Simulation summary

α-cristobalite SiO2(101) with 4.9 single silanols per nm², band of the Si-O stretch of OH bonded to Si (mixed with the bend of OH bonded to Si; motion of the slab's own bonds; 4 modes per cell) at the reacting site before the step O-H* + RuCp2 → O-Ru(C5H5)* + CpH, 1.6 nm² cell by PBEsol (remark: such values missed their lab check in r2SCAN+rVV10) → intensity-weighted ⟨ν̃_harm⟩ 905 1/cm
otherwise H-covered Si(110), band of the Si-H stretch of SiH3 bonded to Ge (2 modes per cell) at the reacting site after the step Si2H6(g) → SiH3* + SiH3* (at two bonded surface atoms (bare Ge and bare Ge)), 1.3 nm² cell by rev-vdW-DF2 (remark: the product may have lower forms) → intensity-weighted ⟨ν̃_harm⟩ 2176 1/cm
hydroxylated monoclinic HfO2(-111), with 2.3 terminal OH and 2.3 bridging OH per nm², band of the bend of OH bonded to Hf (3 modes per cell) at the reacting site before the step O-H* + HfI4 → O-HfI3* + HI, 1.3 nm² cell by rev-vdW-DF2 (remark: such values missed their lab check in r2SCAN+rVV10) → intensity-weighted ⟨ν̃_harm⟩ 681 1/cm
β-Si3N4(0001) with 6.0 NH2 and 6.0 NH per nm², band of the N-H stretch of weakly hydrogen-bonded NH bonded to two Si (one mode per cell) at the reacting site before the step N-H* + SiMe2(NMe2)2 → N-SiMe2(NMe2)* + HNMe2, 1.5 nm² cell by r2SCAN+rVV10 (remark: such values missed their lab check in r2SCAN+rVV10) → harmonic vibrational wavenumber ν̃ 3395 1/cm, harmonic frequency of the deuterated isotopologue (D replacing H) 2480 1/cm